Simulation summary

crystal	space group	case	method	remark	activation energy for net-transport (non-tracer) diffusion of whole formula units along the c axis at 300 °C [eV]	log10 of the mass-transport (not tracer) diffusion coefficient of whole formula units in cm²/s at 100 °C along the c axis	log10 of the mass-transport (not tracer) diffusion coefficient of whole formula units in cm²/s at 300 °C along the c axis	log10 of the mass-transport (not tracer) diffusion coefficient of whole formula units in cm²/s at 400 °C along the c axis	pre-exponential term of the formula-unit diffusion coefficient for net transport in the c direction (not a tracer diffusivity) [cm²/s]	diffusional activation volume, net transport of stoichiometric formula units rather than tracer, c direction [atomic volumes]
Ni<sub>2</sub>Al<sub>3</sub>	P-3m1	at stoichiometry	r2SCAN + transition-state theory with r2SCAN vibrations	this method missed its lab check on diffusion in compounds; leaves out a mechanism that could be faster; a lower path may exist	3.94	-53.6	-35.1	-29.9	0.4	0.65